formula	symmetry	case	theory	theoretical band gap [eV]
Mn4CoAl5	P4/mmm	+1% biaxial strain in the (001) plane, other dimensions held	PBEsol+DMFT	0.00